Q: What does transition-state theory on ωB97M-V//r2SCAN+rVV10 give for the reaction [C2H3O2]* + Mo(NtBu)2(NMe2)2 → NMe2* + [C2H3O2]Mo(NtBu)2(NMe2) (Mo(NtBu)2(NMe2)2 = bis(tert-butylimido)bis(dimethylamido)molybdenum) at a full inhibitor layer of acetic acid (bound by AcOH + OH* → C2H3O2* + H2O; 3.4 per nm²) on amorphous SiO2 with 4.1 OH per nm² (1.45 nm² cell, gas at 10 Pa) (remark: not checked against measurements; from a constrained structure, not a true saddle; one patch of a glass that a learned potential made; the slab has a lower form; with estimated vibrations)?
A: The base-10 logarithm of the per-site net rate in s⁻¹ at 150 °C, assuming no competing reactions is -7.4, the base-10 logarithm of the per-site net rate in s⁻¹ at 250 °C, assuming no competing reactions is -6.8 and the base-10 logarithm of the per-site net rate in s⁻¹ at 350 °C, assuming no competing reactions is -6.4.